First-principles data

| Formula | Space group | System | Theory | Remark | Result |
|---|---|---|---|---|---|
| InAl5As6 | P1 | neutral Al-on-As antisite (site 3 of 3), 36-atom cell, from the pure elements | r2SCAN | - | E_form 3.9 eV |
| WMoTl2BaO8 | R3m | - | r2SCAN | - | electron band mass 1.72 m_e |
| KCNSe | Pbcm | (010) face, film 13.4 angstroms in thickness | r2SCAN | - | ionisation energy 5.8 eV |
| Ga4Zn3PdBa2 | P-4m2 | neutral v_Ga center (site 2 of 3), supercell size: 30 atoms | r2SCAN | - | average outward relaxation of the first-neighbor shell around the defect 0.056 Å; largest displacement of a host atom 0.278 Å |
| Y2Pd6B | Fm-3m | Zn substituting for Pd, 1 in 24 | PBEsol | - | density of states within about 0.4 eV of the Fermi energy 0.412 states/eV per atom |
| RhTaGe | Pnma | - | r2SCAN | - | a 6.436 Å; lattice parameter b 3.830 Å; c lattice constant 7.430 Å; density ρ 12.93 g cm⁻³; average nearest-neighbor distance ⟨dNN⟩ 2.525 Å; min. internuclear distance 2.441 Å |
| RuCd5Te6 | P1 | close dopant pair | AM05 | doubtful: it includes the strain energy of another functional's geometry | pair interaction energy (negative = attractive) -2.046 eV |
| WSTe | Imm2 | sheet, 2 layers | rVV10 | - | ionisation energy 4.9 eV |
| Ga2PtMgSr | Imm2 | (100) face, film 4.4 angstroms in thickness | r²SCAN+SOC | - | electron work function 2.8 eV |
| Ca4Al6O13 | I-43m | Nb substituting for Ca, 1 in 8 | r2SCAN | doubtful | largest local spin magnetic moment μ_spin 1.218 μ_B |
| LiNaCO3 | P63/mmc | - | BLYP | doubtful: it includes the strain energy of another functional's geometry | formation enthalpy -1.8 eV/atom |
| CoFeLaB2 | I-4m2 | (100) face, film 7.3 angstroms in thickness | HSE06 | - | electron work function 3.7 eV |